Calculated properties

r²SCAN molecular dynamics gives the recoil ejection of Cl from the surface of initially bare Cu(111), then modified (added Cl: 18.2 per nm²) (kick along the outward normal to the Cl atom, which has 2 Cl-Cu bonds to the surface and is outermost, 0.66 nm² cell at 0 K, one trajectory after a recoil of 4.337 eV) a force on Cl at 10.64 fs (positive back toward the surface) of 2.03 eV/Å, a force on Cl at 23.57 fs (positive back toward the surface) of 2.05 eV/Å, a force on Cl at 39.36 fs (positive back toward the surface) of 1.49 eV/Å, a force on Cl at 58.95 fs (positive back toward the surface) of 0.80 eV/Å and a force on Cl at 78.18 fs (positive back toward the surface) of 0.42 eV/Å.
PBEsol ΔSCF on r²SCAN+rVV10 geometries gives an N atom (in C4H12NSi; bonded to 2 C and Si) of the adsorbed product of the step Ge-H* + SiH2(NEt2)2 → Ge-SiH2(NEt2)* + HNEt2 on H/Ge(100)-(2×1) (1 ML, one H per dimer atom) (coverage 0.78 × 10¹⁴ cm⁻²) (remark: not checked against measurements; the product may have lower forms) a N 1s core-level BE shift referenced to N bonded to 2 C and Si in the isolated BDEAS precursor of -0.74 eV.
HSE06 ΔSCF on r²SCAN geometries gives a sulfur atom occupying a nitrogen lattice site next to a lithium atom occupying an aluminum lattice site in AlN (charge -1, atom: Li with 3 N at 1.96 to 1.98 Å and 1 S at 2.18 Å, part of the defect) (remark: such values missed their lab check, which had only other elements) a Li 1s XPS chemical shift vs. Li on the Al site (q = -2) of 0.49 eV.
LAK on r²SCAN geometries predicts that an O atom (bonded to 4 Zn; 2.93 Å from the defect) at an O vacancy with one H 2.9 Å away (charge -1; as H on metal; the missing O was bonded to 1 Ga and 2 Zn; the metals nearest to the vacant site are Ga at 1.5 Å, Zn at 1.7 Å, Zn at 1.8 Å, Zn at 2.7 Å and Ga at 3.3 Å) in amorphous oxide with a metal composition of In:Ga:Zn = 1:3:6 (remark: such values missed their lab check; a learned potential made the glass; metals trap two of the electrons, and in HSE06 such forms are almost never as stable as charge +1) has a ¹⁷O QCC (C_Q) of 2.24 MHz.
HSE06//r²SCAN+rVV10 gives fluorinated anatase TiO2(001) with 4.7 terminal F per nm², after replacement of 1.6 O per nm² by 2 F each (1.28 nm² surface cell) (remark: a rebuilt layer, which a real surface needn't reach) an E_vac(modified) − E_vac(unmodified), each relative to the potential deep in the slab of 0.05 eV.
harmonic transition-state theory on rev-vdW-DF2 gives the reaction Pt(MeCp)(CH3)3* + O* → Pt(cyclo[C(CH2)CHCHCHCH])(CH3)3* + OH* on Pt(111) (remark: this method missed its lab check on barriers) a lg(k_f/s⁻¹) at 200 °C, site-normalised, unit coverages of 5.7, a lg(k_f/s⁻¹) at 300 °C, site-normalised, unit coverages of 6.9 and a lg(k_f/s⁻¹) at 400 °C, site-normalised, unit coverages of 7.7.
RPBE on r²SCAN geometries gives an indium atom occupying a molybdenum lattice site in Mo3Si (Pm-3n, no. 223) (remark: not checked against measurements) an In impurity formation energy, referenced to bulk In and bulk Mo of 3.32 eV.
r²SCAN+rVV10 predicts that a free-standing (0001) film of 6 cation layers cut from hexagonal (P-3m1) La2O3 (indexed on a 3.9 × 3.9 × 6.1 Å cell, 2×2 cell, bare, doped with 2 Sr for La and 1 O vacancy per 53 Å² cell, dopants in the middle layers) (remark: not checked against measurements; the k-mesh can miss a band edge) has an ionization energy of the surface with the higher vacuum level of 5.69 eV, an IP (surface with the lower vacuum level) of 5.47 eV, an electron affinity referenced to the higher of the slab's two vacuum levels of 2.02 eV, an electron affinity (E_vac − E_C), lower-E_vac surface of 1.80 eV and a calculated energy gap (counting any surface states) of 3.67 eV.